Simulation summary

According to DFT (PBEsol), wurtzite ZnO doped with 33.3% Mg on the cation sites ((0001) monodomain film, in-plane biaxial strain +1%, a single quasi-random Zn32Mg16O48 configuration) (remark: not checked against measurements) has an elastic constant C11 of 194 GPa, an elastic constant C12 of 111 GPa, an elastic constant C13 of 100 GPa, an elastic constant C33 of 168 GPa and an elastic constant C44 of 43 GPa.
At the DFT (LDA) level, Pca2₁ Hf0.5Zr0.5O2 with 6.25% La on cation sites, compensated by vacancies on 1.56% of O sites ((111) thin film under 0% epitaxial strain, equal biaxial, one Hf15Zr15La2O63 SQS supercell, single-domain, Cartesian 1 along the longest lattice vector of the polar cell, 3 along +P with fluorite as the zero of polarization) (remark: not checked against measurements) shows an elastic constant C11 of 380 GPa, an elastic constant C22 of 371 GPa, an elastic constant C33 of 365 GPa, an elastic constant C23 of 131 GPa, an elastic constant C13 of 127 GPa and an elastic constant C12 of 155 GPa.
According to r2SCAN+rVV10, wurtzite GaN doped with 16.7% Sc on the cation sites ((0001) monodomain film, in-plane biaxial strain 0%, a single quasi-random Ga40Sc8N48 configuration) (remark: not checked against measurements) has an elastic constant C11 of 318 GPa, an elastic constant C12 of 140 GPa, an elastic constant C13 of 116 GPa, an elastic constant C33 of 310 GPa and an elastic constant C44 of 84 GPa.
At the DFT (LDA) level, Pca2₁ Hf0.5Zr0.5O2 with 6.25% Sc on cation sites, compensated by vacancies on 1.56% of O sites ((111) thin film under -3% epitaxial strain, equal biaxial, one Hf15Zr15Sc2O63 SQS supercell, single-domain, Cartesian 1 along the longest lattice vector of the polar cell, 3 along +P with fluorite as the zero of polarization) (remark: not checked against measurements) shows an elastic constant C11 of 441 GPa, an elastic constant C22 of 417 GPa, an elastic constant C33 of 391 GPa, an elastic constant C23 of 150 GPa, an elastic constant C13 of 169 GPa and an elastic constant C12 of 211 GPa.
At the hybrid DFT (HSE06) level, wurtzite-structure AlN containing 25 at.% zinc and 8.33 at.% tungsten relative to total cations (σ = 0, monodomain, single SQS configuration, Al32Zn12W4N48) (remark: not checked against measurements) shows an elastic constant C11 of 308 GPa, an elastic constant C12 of 120 GPa, an elastic constant C13 of 101 GPa, an elastic constant C33 of 301 GPa and an elastic constant C44 of 89 GPa.
At the hybrid DFT (HSE06) level, wurtzite-structure AlN containing 8.33 at.% calcium and 8.33 at.% silicon relative to total cations (σ = 0, monodomain, single SQS configuration, Al40Ca4Si4N48) (remark: not checked against measurements) shows an elastic constant C11 of 356 GPa, an elastic constant C12 of 132 GPa, an elastic constant C13 of 112 GPa, an elastic constant C33 of 331 GPa and an elastic constant C44 of 105 GPa.
At the r2SCAN+rVV10 level, polar orthorhombic (Pca21) Hf0.5Zr0.5O2 with Lu on 3.12% of the cation sites and Ta on 3.12% of the cation sites (stress-free, one quasi-random Hf15Zr15LuTaO64 cell, single domain, axis 1 the long one and 3 along the polarization as counted from fluorite) (remark: not checked against measurements) shows an elastic constant C11 of 387 GPa, an elastic constant C22 of 401 GPa, an elastic constant C33 of 387 GPa, an elastic constant C23 of 130 GPa, an elastic constant C13 of 113 GPa and an elastic constant C12 of 150 GPa.
According to DFT (LDA), wurtzite GaN doped with 33.3% In on the cation sites (σ = 0, monodomain, single SQS configuration, Ga32In16N48) (remark: not checked against measurements) has an elastic constant C11 of 306 GPa, an elastic constant C12 of 129 GPa, an elastic constant C13 of 102 GPa, an elastic constant C33 of 335 GPa and an elastic constant C44 of 76 GPa.
According to DFT (LDA), wurtzite AlN doped with 16.7% Lu on the cation sites ((0001) monodomain film, in-plane biaxial strain -2%, a single quasi-random Al40Lu8N48 configuration) (remark: not checked against measurements) has an elastic constant C11 of 351 GPa, an elastic constant C12 of 165 GPa, an elastic constant C13 of 133 GPa, an elastic constant C33 of 328 GPa and an elastic constant C44 of 86 GPa.
At the DFT (PBEsol) level, Pca2₁ ZrO2 with 6.25% In on cation sites, compensated by vacancies on 1.56% of O sites ((001) thin film under 0% epitaxial strain, equal biaxial, one Zr30In2O63 SQS supercell, single-domain, Cartesian 1 along the longest lattice vector of the polar cell, 3 along +P with fluorite as the zero of polarization) (remark: not checked against measurements) shows an elastic constant C11 of 348 GPa, an elastic constant C22 of 365 GPa, an elastic constant C33 of 365 GPa, an elastic constant C23 of 127 GPa, an elastic constant C13 of 113 GPa and an elastic constant C12 of 143 GPa.
According to DFT (LDA), Pca2₁ Hf0.5Zr0.5O2 with 6.25% B on cation sites, compensated by vacancies on 1.56% of O sites (stress-free, one Hf15Zr15B2O63 SQS, monodomain, 1 = long axis, 3 = polarization direction with fluorite as the nonpolar reference) (remark: not checked against measurements) has an elastic constant C11 of 361 GPa, an elastic constant C22 of 368 GPa, an elastic constant C33 of 380 GPa, an elastic constant C23 of 129 GPa, an elastic constant C13 of 129 GPa and an elastic constant C12 of 139 GPa.
At the DFT (LDA) level, wurtzite AlN doped with 8.33% Y on the cation sites ((0001) monodomain film, in-plane biaxial strain -2%, a single quasi-random Al44Y4N48 configuration) (remark: not checked against measurements) shows an elastic constant C11 of 374 GPa, an elastic constant C12 of 168 GPa, an elastic constant C13 of 129 GPa, an elastic constant C33 of 363 GPa and an elastic constant C44 of 92 GPa.